{"formula": "CsKCd2SPo2", "sg": "Cm, #8", "case": "(001) in-plane biaxial strain of +2.4%", "xc": "PBEsol", "energy difference ΔE with respect to the unstrained lattice [meV per atom]": 3.677, "average of the two in-plane principal stresses (tension taken as positive) [GPa]": 0.659}
{"formula": "TiPt6Pd", "sg": "P4/mmm, #123", "case": "(001) in-plane biaxial strain of +1%", "xc": "EAM (force field)", "energy difference ΔE with respect to the unstrained lattice [meV per atom]": 1.687, "average of the two in-plane principal stresses (tension taken as positive) [GPa]": 1.770}
{"formula": "Mg2Cd2HgTe5", "sg": "Imm2, #44", "case": "(100) in-plane biaxial strain of -0.8%", "xc": "PBEsol", "energy difference ΔE with respect to the unstrained lattice [meV per atom]": 0.822, "average of the two in-plane principal stresses (tension taken as positive) [GPa]": -0.485}
{"formula": "MgLaCuP2", "sg": "P3m1", "case": "-2.4% biaxial strain in the (11-20) plane", "xc": "LDA", "energy difference ΔE with respect to the unstrained lattice [meV per atom]": 12.80, "average of the two in-plane principal stresses (tension taken as positive) [GPa]": -4.459}
{"formula": "ScInAl2N4", "sg": "P2/m, #10", "case": "+2% biaxial (001) strain at constant perpendicular cell length", "xc": "OFR2", "energy difference ΔE with respect to the unstrained lattice [meV per atom]": 13.29, "average of the two in-plane principal stresses (tension taken as positive) [GPa]": 10.39}
{"formula": "InAlPSb", "sg": "Pmm2, #25", "case": "-3% biaxial (001) strain at constant perpendicular cell length", "xc": "SevenNet-l3i5+D3(BJ) (machine-learned potential)", "energy difference ΔE with respect to the unstrained lattice [meV per atom]": 21.20, "average of the two in-plane principal stresses (tension taken as positive) [GPa]": -4.394}
{"formula": "AgAuS", "sg": "P21/m, #11", "case": "(100) in-plane biaxial strain of -2%", "xc": "r2SCAN+D3(BJ)", "energy difference ΔE with respect to the unstrained lattice [meV per atom]": 4.132, "average of the two in-plane principal stresses (tension taken as positive) [GPa]": -1.564}
{"formula": "LaCu2InO4", "sg": "P-3m1", "case": "+1.5% biaxial strain in the (0001) plane", "xc": "r²SCAN", "energy difference ΔE with respect to the unstrained lattice [meV per atom]": 3.432, "average of the two in-plane principal stresses (tension taken as positive) [GPa]": 2.253}
{"formula": "SrAg2Ga", "sg": "R-3m, #166", "case": "uniaxially strained by +1.6% along [1-100], zero transverse strain", "xc": "HSE06", "remark": "doubtful", "energy difference ΔE with respect to the unstrained lattice [meV per atom]": 2.463}
{"formula": "MoO3", "sg": "P63, #173", "case": "(10-10) in-plane biaxial strain of +1.2%", "xc": "r2SCAN+SOC", "energy difference ΔE with respect to the unstrained lattice [meV per atom]": 2.010, "average of the two in-plane principal stresses (tension taken as positive) [GPa]": 2.154}
{"formula": "InGa3NP2As", "sg": "Pmm2, #25", "case": "(001) in-plane biaxial strain of -3%", "xc": "r²SCAN", "energy difference ΔE with respect to the unstrained lattice [meV per atom]": 16.46, "average of the two in-plane principal stresses (tension taken as positive) [GPa]": -4.679}
{"formula": "ZnAl2O4 spinel", "sg": "Fd-3m, #227", "case": "-2.25% [110] uniaxial strain", "xc": "r²SCAN", "energy difference ΔE with respect to the unstrained lattice [meV per atom]": 4.551, "tension-positive uniaxial stress [GPa]": -6.926}